First-principles data

harmonic transition-state theory on optB88-vdW//rev-vdW-DF2 gives the reaction Ru(tmm)(CO)3* + O* → Ru(tmm)(CO)2* + CO2* on Ru(10-15) (tmm: trimethylenemethane) (remark: the same calculation in rev-vdW-DF2 missed its lab check on barriers; the path may rise further; only an estimate, as no saddle converged) a base-10 logarithm of the per-site forward rate constant in s⁻¹ at 200 °C and unit coverages of 0.6, a base-10 logarithm of the per-site forward rate constant in s⁻¹ at 300 °C and unit coverages of 2.8, a base-10 logarithm of the per-site forward rate constant in s⁻¹ at 400 °C and unit coverages of 4.3 and a 300 °C reverse rate constant per site at unit coverages, log10(k/s⁻¹) of 3.6.

harmonic transition-state theory on RPBE//rev-vdW-DF2 predicts that the reaction Ti(N(CH3)2)2(Cp)* → Ti(N(CH3)2)2* + (Cp)* on Si-terminated C49-TiSi2(021) (axes a < c < b) (remark: only an estimate, as no saddle converged) has a log10 k_fwd (s⁻¹) at 200 °C of 1.5, a log10 k_fwd (s⁻¹) at 300 °C of 3.5, a log10 k_fwd (s⁻¹) at 400 °C of 5.0 and a 300 °C reverse rate constant per site at unit coverages, log10(k/s⁻¹) of 1.3.